DFT results

ordered In$_{0.6}$Ga$_{0.4}$P (R3m), -4.5% biaxial strain in the (0001) plane by LDA => computed smallest direct gap 0.511 eV
Hf2S3Se (P3m1) by GW (G₀W₀@LDA) => computed smallest direct gap 2.119 eV
PbCaZrHfO6 (F-43m) by PBE => computed smallest direct gap 3.137 eV
Sc2InGaO6 (P-3m1), +1% biaxial strain in the (0001) plane by r²SCAN0 => computed smallest direct gap 4.697 eV
ordered Cd$_{0.5}$Zn$_{0.5}$O (P3m1), -1.5% biaxial strain in the (0001) plane, other dimensions held by HSE06 => computed smallest direct gap 0.811 eV
Ga$_6$P$_5$As (Pmm2), +1.6% biaxial strain in the (100) plane, other dimensions held by HSE06@PBE => computed smallest direct gap 1.725 eV
Sr$_2$NaSiI (P4mm), -2% uniaxial strain along [001] by HSE06 => computed smallest direct gap 0.327 eV
rubidium tetrachloroplatinate (P4/mmm) by GW (G₀W₀@PBE) => computed smallest direct gap 4.615 eV